Computed values

formula	case	theory	remark	shortest Co–Al interatomic distance involving the solute [Å]	shortest Co–Sc interatomic distance involving the solute [Å]	Bader charge of the Co solute [e]	μ_Hirshfeld(Co solute) [Bohr magnetons]	Voronoi volume of the Co solute [Å^3]
Co substituting for Al at the Al₃Sc(111)/Ti-terminated TiN(111) coincidence interface	most stable solute position, Γ = 1/0.87 atoms/nm², 1:4 interface supercell, twisted by 0°, TiN lattice strained -3.4% and -3.4%	r2SCAN	an idealized interface, with no sites tried inside the TiN	2.75	2.79	-0.93	1.65	16.2